First-principles data

Calculations on the (1 0 0) facet of Sc2GeO5 (C2/c, no. 15) with band alignment (HSE06, as a correction to r²SCAN) (remark: about 0.8 eV more on a face of like energy) yield a HSE06 valence band offset (hole barrier) from InP of 2.09 eV. With band alignment (HSE06, as a correction to r²SCAN), we obtain for the (310) surface of Bi2SiO5 (Cmc21) (remark: about 1.4 eV less on a face of like energy) a HSE06 valence band offset (hole barrier) from InP of 1.71 eV.